We ran GGA-PBEsol on Y substituting for Pd (next to 5 Pd and 5 Ti) in Ti3Pd5 (space group P4/mmm) (1 in 20) and found that its substitution energy is 1.44 eV.

We ran r²SCAN+rVV10 on a Cu dopant on a Cr site (Cu_Cr) in La2Cr2C3 (space group C2/m, #12) (1/8 substitution) and found that its N(E) within ~0.4 eV of E_F is 0.625 states/eV per atom.

When the (010) face of PbO2 (space group Pnnm, #58) (12.5 Å thick) is calculated with HSE06 (remark: doubtful: it includes the strain energy of another functional's geometry), the specific surface energy is 0.85 J/m2.

When a Hf dopant on a Ta site (Hf_Ta) (site 2 of 2) in Ta3Ti2VC6 (space group P-1, #2) (1/6 substitution) is calculated with r²SCAN+SOC (remark: doubtful: it includes the strain energy of another functional's geometry), the substitution energy is -0.49 eV.

We ran rVV10 on a freestanding sheet of ordered TaWS3.5Se0.5 (space group Cm, #8) (2 monolayers) and found that its computed band gap is 0.00 eV.

When Zr2MoSi2 (space group P4/mbm, #127) is calculated with HSE06, the N(E) within ~0.4 eV of E_F is 0.287 states/eV per atom.

We ran r²SCAN+rVV10 on a Sn dopant on a Bi site (Sn_Bi) (site 1 of 2) in SiBi4Te7 (space group P-3m1, #164) (1/16 substitution) and found that its a-axis length is 4.322 angstrom, its c lattice constant is 24.37 angstrom, its average nearest-neighbor distance at the 6-coordinate dopant site is 3.130 angstrom and its lattice volume change on a per-atom basis is -0.806 %.

We ran MVS on Zr2AuC (space group Cmcm, #63) and found that its N(E) within ~0.2 eV of E_F is 0.535 states/eV per atom.